{"compound": "barite (BaSO₄)", "system": "n-type carriers", "method": "HSE06+SOC", "Seebeck coefficient at 900 K (doping 1e+18 per cm³) [μV/K]": -556, "Seebeck coefficient at 900 K (doping 1e+19 per cm³) [μV/K]": -360, "Seebeck coefficient at 900 K (doping 1e+20 per cm³) [μV/K]": -181, "Seebeck coefficient at 900 K (doping 1e+21 per cm³) [μV/K]": -89}